Crystal & System & Functional & Result \\
\hline
transition state of the gas-phase silylation Ni(CH2CHCH2)Cp + Si2Cl6 → Ni(SiCl3)Cp + SiCl3CH2CHCH2 & on the triplet surface & ωB97X-D3(BJ) & magnitude of the imaginary vibrational frequency 112 cm⁻¹; length of the additional Ni-Cl bond between the two reactants 2.32 Å; Ni-Cl MBO (additional reactant–reactant bond) 0.57; sum of Hirshfeld atomic charges Σq over the fragment from reactant 1 0.40 e; excess of spin-up over spin-down electrons on the first reactant's atoms 1.93 \\
TS for gas-phase activation of NH3 by Mo(CH2CHCHCH2)2 via oxidative addition to form MoH(CH2CHCHCH2)2(NH2) & on the singlet potential energy surface & ωB97X-D3(BJ) & magnitude of the imaginary vibrational frequency 1283 cm⁻¹; sum of Hirshfeld atomic charges Σq over the fragment from reactant 1 0.03 e \\
the transition state of the gas-phase protolysis Pt(CH3)2(NH2)Cp + NH3 → Pt(CH3)(NH2)2Cp + CH4 & singlet path & ωB97X-D3(BJ) & magnitude of the imaginary vibrational frequency 1402 cm⁻¹; length of the additional Pt-H bond between the two reactants 1.91 Å; Pt-H MBO (additional reactant–reactant bond) 0.13; sum of Hirshfeld atomic charges Σq over the fragment from reactant 1 0.07 e \\
transition state of the gas-phase protolysis Ru(EtCp)(dmpd) + HCOOH → Ru(HCOO)(dmpd) + EtCpH & singlet path; EtCpH: 1-ethylcyclopentadiene, dmpd: 2,4-dimethylpentadienyl & ωB97X-D3(BJ) & magnitude of the imaginary vibrational frequency 220 cm⁻¹; sum of Hirshfeld atomic charges Σq over the fragment from reactant 1 0.54 e \\
the transition state of the gas-phase abstraction SiH(CH3)3 + Cl → Si(CH3)3 + HCl & doublet path & ωB97X-D3(BJ) & magnitude of the imaginary vibrational frequency 256 cm⁻¹; length of the additional Si-Cl bond between the two reactants 3.27 Å; Si-Cl MBO (additional reactant–reactant bond) 0.18; sum of Hirshfeld atomic charges Σq over the fragment from reactant 1 0.25 e; excess of spin-up over spin-down electrons on the first reactant's atoms 0.61 \\
transition state of the gas-phase ligand exchange Ni(CH2CHCH2)Cp + SiH2I2 → NiCpI + SiH2ICH2CHCH2 & on the triplet surface & ωB97X-D3(BJ) & magnitude of the imaginary vibrational frequency 222 cm⁻¹; sum of Hirshfeld atomic charges Σq over the fragment from reactant 1 0.05 e; excess of spin-up over spin-down electrons on the first reactant's atoms 1.88 \\
the transition state of the gas-phase abstraction Co(EtCp)2 + CH3 → Co(cyclo[C(CHCH3)CHCHCHCH])(EtCp) + CH4 & triplet path & ωB97X-D3(BJ) & magnitude of the imaginary vibrational frequency 1511 cm⁻¹; sum of Hirshfeld atomic charges Σq over the fragment from reactant 1 0.02 e; excess of spin-up over spin-down electrons on the first reactant's atoms 1.43 \\
TS for gas-phase activation of GeH4 by MoCl4 via oxidative addition to form MoH(GeH3)Cl4 & on the singlet potential energy surface & ωB97X-D3(BJ) & magnitude of the imaginary vibrational frequency 73 cm⁻¹; sum of Hirshfeld atomic charges Σq over the fragment from reactant 1 -0.04 e \\
MoO2Br2 + HCOOH → MoO(HCOO)(OH)Br2 addition transition state in the gas phase & on the singlet potential energy surface & ωB97X-D3(BJ) & magnitude of the imaginary vibrational frequency 53 cm⁻¹; sum of Hirshfeld atomic charges Σq over the fragment from reactant 1 0.07 e \\
transition state of the gas-phase abstraction Ru(CH3)Cp(CO)2 + CH3 → Ru(CH2)Cp(CO)2 + CH4 & doublet-state reaction & ωB97X-D3(BJ) & magnitude of the imaginary vibrational frequency 1746 cm⁻¹; sum of Hirshfeld atomic charges Σq over the fragment from reactant 1 0.05 e; excess of spin-up over spin-down electrons on the first reactant's atoms 0.49 \\
transition state of the gas-phase protolysis NbCp(CO)4 + HCl → NbCl(CO)4 + CpH & on the singlet potential energy surface & ωB97X-D3(BJ) & magnitude of the imaginary vibrational frequency 313 cm⁻¹; sum of Hirshfeld atomic charges Σq over the fragment from reactant 1 0.43 e \\
WBr4F + HF → WBr3F2 + HBr TS (protolysis, gas phase) & doublet-state reaction & ωB97X-D3(BJ) & magnitude of the imaginary vibrational frequency 638 cm⁻¹; sum of Hirshfeld atomic charges Σq over the fragment from reactant 1 0.07 e; excess of spin-up over spin-down electrons on the first reactant's atoms 0.96 \\
HfI4 + SiHCl3 → Hf(SiCl3)I3 + HI silylation transition state in the gas phase & on the singlet potential energy surface & ωB97X-D3(BJ) & magnitude of the imaginary vibrational frequency 245 cm⁻¹; length of the additional Hf-Cl bond between the two reactants 2.71 Å; Hf-Cl MBO (additional reactant–reactant bond) 0.41; sum of Hirshfeld atomic charges Σq over the fragment from reactant 1 0.01 e \\
transition state of the gas-phase protolysis Ru(CH3)Cp(CO)2 + HCOOH → Ru(HCOO)(CH3)(CO)2 + CpH & on the singlet potential energy surface & ωB97X-V & magnitude of the imaginary vibrational frequency 465 cm⁻¹; sum of Hirshfeld atomic charges Σq over the fragment from reactant 1 -0.08 e \\
transition state of the gas-phase reaction MoCp2 + cyclo[NHSiH2NHSiH2] → MoH(cyclo[NSiH2NHSiH2])Cp2 & triplet path; second reactant: a molecular model of a silazane ring of two Si; surface modeled: silicon nitride & ωB97X-D3(BJ) & magnitude of the imaginary vibrational frequency 1254 cm⁻¹; sum of Hirshfeld atomic charges Σq over the fragment from reactant 1 0.18 e; excess of spin-up over spin-down electrons on the first reactant's atoms 1.86 \\